Calculated properties

[r²SCAN] silica (P4_12_12, tetragonal), α-cristobalite structure, in tension along [001], other stresses relaxed: lateral strain normal to both the tensile axis and [100] at 1% elongation = 0.2 %, lateral strain normal to both the tensile axis and [100] at 2.5% elongation = 0.3 %
[harmonic transition-state theory on r2SCAN+rVV10//rev-vdW-DF2] dissociation of adsorbed SiCl4 into SiCl3* and Cl* on Si-terminated CoSi2(111) bearing 3.4 acetylacetonate per nm², 1.49 nm² cell, acac: acetylacetonate (remark: the same calculation in rev-vdW-DF2 missed its lab check on clean surfaces' barriers; the surface itself rearranges; the layer rearranges into a lower form than its reference; the layer has a lower arrangement that the search missed; the barrier may be too high, as the path starts above the reactants' lowest state; counts from the reactant's rearranged layer; the top may be too high, as its layer is in a higher form than the reactant's; the barrier may be too low, as DFT didn't follow the whole path; may be too fast, as any rise to the separated fragments isn't counted): log10 of the forward rate constant in s⁻¹ at 200 °C = -11.3, log10 of the forward rate constant in s⁻¹ at 300 °C = -7.0, log10 of the forward rate constant in s⁻¹ at 400 °C = -4.0
[transition-state theory on HSE06-D3(BJ)//r2SCAN+rVV10 with a ωB97M-V cluster correction] 2×1-reconstructed Si(100) surface with each dimer atom capped by a single hydrogen atom, reaction Si-H* + InCp → Si-In* + CpH (ligand exchange on a hydrogen-ended surface), 1.18 nm² cell (remark: not checked against measurements): decadic logarithm of the rate of passage over the barrier (s⁻¹ per empty site) starting from gas at 1 Torr and 100 °C = -13.0, decadic logarithm of the rate of passage over the barrier (s⁻¹ per empty site) starting from gas at 1 Torr and 200 °C = -9.8, decadic logarithm of the rate of passage over the barrier (s⁻¹ per empty site) starting from gas at 1 Torr and 300 °C = -7.7, decadic logarithm of the rate of passage over the barrier (s⁻¹ per empty site) starting from gas at 1 Torr and 400 °C = -6.2, log10 k for the surface reaction of the adsorbed reactant (k in s⁻¹, 100 °C) = -6.9, log10 k for the surface reaction of the adsorbed reactant (k in s⁻¹, 200 °C) = -2.7
[transition-state theory on PBEsol] isolated Bi adatom on Ru(0001) at an A step (square microfacet) (remark: the same calculation in r2SCAN+rVV10 missed its lab check on barriers): downhill hop rate across the step edge, per path, 25 °C = 31000 s⁻¹, downhill hop rate across the step edge, per path, 100 °C = 1e+06 s⁻¹, downhill hop rate across the step edge, per path, 250 °C = 5.2e+07 s⁻¹, downhill hop rate across the step edge, per path, 400 °C = 4.6e+08 s⁻¹
[r2SCAN+rVV10//rev-vdW-DF2] reaction MoCl5(g) + 13 SiHCl3(g) → MoSi2(s) + 11 SiCl4(g) + 13/2 H2(g) (remark: this method missed its lab check, putting depositions too far uphill): ZPE-uncorrected reaction energy (electronic energies only) = -4.65 eV, ΔG_rxn (200 °C, each gas at 1 bar) = -5.54 eV, ΔG_rxn (300 °C, each gas at 1 bar) = -5.67 eV, ΔG_rxn (400 °C, each gas at 1 bar) = -5.81 eV
[HISS] O_i in amorphous InGaZnO4 generated with a cooling rate of 270 K/ps, at a site where it rests at charge 0 as a peroxide ion, with O bonded to Ga at 1.84 Å, Zn at 2.01 Å, and O bonded to In at 2.13 Å (remark: a learned potential made the glass; not checked against measurements, and a related check on crystals missed; one site in one model): transition level (0/-2) below E_c = 1.60 eV, transition level (0/-2) above E_v = 1.59 eV
[LAK on r2SCAN geometries] amorphous mixed oxide of indium, gallium and zinc in the atomic proportions 2:1:1, O atom (bonded to 2 Ga and 1 Zn; to 1 In, 2 Ga and 1 Zn without the defect; 1.56 Å from the defect) at an O vacancy (charge +2; the missing O was bonded to 1 In, 2 Ga and 1 Zn; nearest metals In at 1.9 Å, Ga at 2.2 Å, Zn at 2.2 Å, Ga at 2.3 Å and Zn at 2.9 Å) (remark: such values missed their lab check; a learned potential made the glass; the sign means little, as η is near 1): nuclear quadrupole coupling constant C_Q of ¹⁷O = 3.68 MHz
[HSE] wurtzite beryllium oxide, titanium interstitial (Ti_i) (remark: a lower state may be missing; less sure for a partly filled d or f shell; the host's gap may be too narrow; this method missed its lab check): transition level (-3/-4) above E_v = 8.97 eV, transition level (-3/-4) below E_c = 0.60 eV
[HSE] aluminum nitride, calcium atom occupying an aluminum lattice site neighboring an oxygen atom occupying a nitrogen lattice site (Ca_Al–O_N), in its lowest form at each charge (remark: not checked against measurements): lowest eigenvalue of the elastic dipole tensor in charge state 0 (positive for lattice expansion) = 9.6 eV, second-largest principal component of the elastic dipole tensor for charge state 0 (positive if the defect expands the lattice) = 14.0 eV, highest principal component of the elastic dipole tensor, P_max (charge state 0, positive for expansion of the host) = 18.0 eV
[r²SCAN] copper dialuminide (I4/mcm, tetragonal), cleavage along the (110) plane, C16 structure (remark: this method missed its lab check; leaves out plastic flow and lattice trapping): mode I critical stress intensity factor from the Griffith criterion, minimized over crack-front directions = 0.60 MPa m^0.5, mode I critical stress intensity factor from the Griffith criterion, maximized over crack-front directions = 0.65 MPa m^0.5
[r²SCAN] zirconium disilicide (Cmcm, orthorhombic), C49 structure, axes c < a < b, in tension along [001], other stresses relaxed (remark: past the first instability in r2SCAN): smallest silicon–silicon separation at maximum stress between atoms that were neighbours at zero strain = 2.69 Å, largest separation of initially neighboring silicon atoms at the highest stress reached = 2.89 Å, d_min(Zr–Si) at peak stress (neighbor pairs of the unstrained lattice) = 2.78 Å, max. Zr-Si interatomic distance at max. stress (zero-strain neighbor list) = 3.05 Å
[r2SCAN+rVV10 on rev-vdW-DF2 geometries] clean Rh(111), ordered monolayer of the phosphonic acid C6H6F9O3P (R-PO(OH)2 → RPO3H* + ½ H2, R = 1H,1H,2H,2H-perfluorohexyl), 3.22 molecules per nm², 2 per cell (remark: this kind of calculation missed its lab check; such changes were mostly too negative): work function change upon coating = 0.08 eV
[transition-state theory on r2SCAN+rVV10] otherwise clean InN(10-10), reaction CH3* + H* → CH2* + H2(g) (elimination from an adsorbed fragment; the group's H leaves with the other site's H, and its C atom bonds to that site) at two bonded surface atoms (In-CH3 and N-H), 1.61 nm² cell (remark: not checked against measurements; other bonds change too): log10(k/s⁻¹) at 400 °C = -12.4, log10(k/s⁻¹) at 550 °C = -7.6, log10(k/s⁻¹) at 700 °C = -4.3
[r²SCAN] non-crystalline In-Zn oxide of metal composition In:Zn = 1:3, O atom (bonded to 2 In and 2 Zn; 2.65 Å from the defect) at an O vacancy with one H 2.1 Å away (charge -1; as H on metal; the missing O was bonded to 2 In and 2 Zn; the metals nearest to the vacant site are Zn at 1.7 Å, In at 2.0 Å, Zn at 2.3 Å, In at 2.6 Å and Zn at 2.6 Å) (remark: not checked against measurements; a learned potential made the glass; it may ionize in a larger cell; metals trap two of the electrons, and in HSE06 such forms are almost never as stable as charge +1; without the cell's charged background, about 0.2 eV higher per unit of positive charge; with the core hole its sign may differ): O 1s binding energy shift without final-state effects, relative to the O average in the defect-free film = -0.11 eV, initial-state O 1s core-level shift (CLS) from the same atom's binding energy in the pristine structure = -0.19 eV
[rev-vdW-DF2] m-HfO2(-111) surface without adsorbates, band of the Si-O stretch of O bonded to two Hf and Si (mixed with the skeletal bend at Si bonded to three C and O; one mode per cell) at the reacting site after the step SiMe3Cl → SiMe3* + Cl*, 1.3 nm² cell (remark: such values missed their lab check in r2SCAN+rVV10; the product may have lower forms): band position (harmonic approximation) = 847 1/cm
[TASK] near-interface V_Si at Al2O3/4H-SiC(0001), 3.3 Å into the 4H-SiC from interface 1, the Si face, (0001), of 4H-SiC against Al2O3, at a site bonded to 4 C (remark: one site in one model; a metastable level in HSE06; the defect moves or rebonds away from this site; the same calculation in HSE06 missed its lab check): thermodynamic charge-state transition energy (+1/0) measured from the valence band top of 4H-SiC = 1.86 eV, thermodynamic charge-state transition energy (0/-1) measured from the valence band top of 4H-SiC = 1.15 eV
[RPBE] B_1 on Ti(0001) (remark: not checked against measurements; the adatom is metastable, as it's lower once it enters or rearranges the surface): ΔE_ads from the free atom (negative = exothermic) = -5.205 eV
[r2SCAN+rVV10] single niobium adatom on a bare TaC(100) surface (remark: this method missed its lab check on metal adatoms): ΔE_ads from the free atom (negative = exothermic) = -4.258 eV
[DD-PBE0 on HSE06 geometries] monoclinic zirconia, nickel atom occupying a zirconium lattice site (Ni_Zr), charge -1, spin 1/2, about C1 symmetry, nucleus: O with 2 Zr at 2.01 to 2.09 Å and 1 Ni at 2.18 Å, 2.18 Å from the atom with the most spin: Fermi contact hyperfine coupling a_iso of ¹⁷O = -52.1 MHz, uniaxial hyperfine constant b of the oxygen-17 nucleus (A∥ = a + 2b) = -11.8 MHz, ¹⁷O NQCC = -2.25 MHz, Voronoi spin population of the atom = 0.070 electrons
[r²SCAN] HfZrO4 (Pc), Ga on Hf's site next to Ti on Hf's site, polar orthorhombic phase, Hf and Zr in alternate (001) planes, charge -1, atom: Ti with 7 O at 1.80 to 2.46 Å, part of the defect: QTAIM atomic charge of Ti in the ground state = 2.31 e
[ωB97M-V/SMD//B3LYP-D4] wet-chemical Si-Ge bond oxidation in SiGe (SiH(GeH3)(OH)-GeH3 cluster) by aqueous H2O2 containing HCl, 3 further explicit waters, etchant at 1 mol/L, its parts already together, multistep oxidation (remark: this method missed its lab check; ωB97M-V's barriers for Ge and SiGe are far above those from measured etch rates): gas-phase electronic contribution to the activation free energy at 25 °C = 63.5 kJ/mol, implicit-solvent correction to the activation free energy at 25 °C = -26.5 kJ/mol, ZPE part of the Gibbs barrier (25 °C) = 1.2 kJ/mol, thermal enthalpy correction to ΔG‡ (excluding ZPE) at 25 °C = -0.1 kJ/mol, ΔG‡ − ΔH‡ at 25 °C (entropic term, −TΔS‡) = 55.1 kJ/mol
[optB88-vdW//rev-vdW-DF2] decomposition of chemisorbed or physisorbed Ti(CH3)2 to surface-bound Ti(CH2)(CH3) and H on Si/Ti-terminated Ti5Si3(0001) (remark: the same calculation in rev-vdW-DF2 missed its lab check; the program warned about an electronic state): forward barrier E_a,fwd, referenced to the adsorbed reactant = 0.74 eV
[r2SCAN+rVV10] free-standing (110) film of 10 cation layers cut from zinc blende (F-43m) GaN, indexed on a 4.5 × 4.5 × 4.5 Å cell, 2×2 cell, with 3 H2O taken up on each face per 57 Å² cell (remark: not checked against measurements; sensitive to the arrangement of H; the k-mesh can miss a band edge): electron affinity from the bulk CBM, averaged over both surfaces = 3.79 eV
[optB88-vdW//rev-vdW-DF2] cyclo[C(CH2CH3)(O)CHCCCH] adsorbed on Ir(100) (remark: the same calculation in rev-vdW-DF2 missed its lab check): formation energy w.r.t. CH4(g) + H2O(g) + H2(g) = 6.49 eV
[r2SCAN+rVV10 on rescaled r2SCAN geometries] divanadium nitride (P-31m, trigonal), carbon interstitial (C_i), under 1 bar each of CH4 and H2, if no compound forms (remark: not checked against measurements; the lowest interstitial has a host atom off its site, which may take a high barrier to reach; in the undisturbed crystal it would dissolve less, bind to vacancies more strongly and perhaps move faster): log₁₀ solubility of C (C/host atomic ratio) at 100 °C = -4.8
[r2SCAN+rVV10] adsorbed Sn4 cluster on fully H-capped 4H-SiC(0001) (one Si–H bond per top-layer Si), lowest form found, unreacted with the surface (remark: this method missed its lab check): cluster binding energy per atom vs. separated adatoms on the surface (positive = bound) = 1.90 eV, energy cost of splitting off one atom as an isolated adatom = 3.17 eV, per-atom atomization energy of the supported cluster, to free atoms and the bare surface = 2.41 eV, splitting energy into 2-atom + 2-atom adsorbed clusters = 3.90 eV
[r2SCAN ΔSCF on r2SCAN+rVV10 geometries] clean Pt(111), surface Pt atom (bonded to H and 9 Pt, and to Si of the adsorbate; 0.2 Å above the adsorbate-free surface's top heavy atom; one of 2 alike) beside reacted SiH2Cl2 (split into Cl2Si (on Pt) and 2 × H (on Pt)), coverage 0.94 per nm² (remark: its lab check passed, but had no case like this; other products may be lower): Pt 4f7/2 binding energy (referenced to the Fermi level, calibrated to one measured line) = 71.72 eV, ΔBE(Pt 4f7/2) vs. the substrate peak = 0.66 eV, initial-state term of ΔE_B(Pt 4f7/2) relative to the substrate line = 0.12 eV, Pt 4f7/2 XPS shift due to final-state effects, measured from the substrate's own peak = 0.54 eV
[LAK on r2SCAN geometries] amorphous Ga-Zn oxide (Ga:Zn = 1:2), O atom (bonded to 1 Ga and 3 Zn; 2.81 Å from the defect) at an O vacancy holding one H (charge +1; as H on metal; the missing O was bonded to 4 Zn; nearest metals Zn at 1.7 Å, Zn at 2.0 Å, Zn at 2.2 Å, Zn at 2.7 Å and Zn at 3.2 Å) (remark: such values missed their lab check; a learned potential made the glass): nuclear quadrupole coupling constant C_Q of ¹⁷O = -3.08 MHz
[r²SCAN] C-type dysprosium oxide, carbon atom occupying an oxygen lattice site (C_O) (remark: the spin is unsure; 4f moments left out): number of unpaired electrons per defect of charge -2 = 0.0
[r2SCAN ΔSCF] amorphous In-Ga oxide (In:Ga = 1:1), Ga atom (neighbours O at 1.83, 1.83, 1.85 and 1.85 Å; nearest metal Ga at 3.09 Å), defect-free, quenched sample 5 (remark: not checked against measurements; a learned potential made the glass): core-electron binding energy shift ΔCEBE of Ga 2p from the Ga mean in the defect-free film = -0.05 eV
[r2SCAN + Kubo-Greenwood on PBEsol geometries] W (Im-3m), randomly placed Ag atoms on W sites, 12.0 per 100 lattice sites, atoms at rest, averaged over directions (remark: spin-orbit coupling, which is left out, would probably raise it): residual electrical resistivity = 76.5 uOhm cm, concentration-normalised residual resistivity of the defects = 6.4 μΩ cm per % of sites
[HISS + transition-state theory with a kT/h prefactor] missing O atom near the interface of amorphous HfO2 with amorphous SiO2, atomistic model 2, 1.2 Å into the amorphous SiO2 from interface 1, total charge 0, reaction: Si-Si + HF → Si-F + H-Si (remark: one path at one site in one model; an end point may not be fully relaxed; may include a change elsewhere in the stack; the products have a lower arrangement; not checked against measurements): log10 of the ZPE-corrected reverse rate constant in s⁻¹ at 125 °C = -13.4, log10 of the ZPE-corrected reverse rate constant in s⁻¹ at 400 °C = -2.4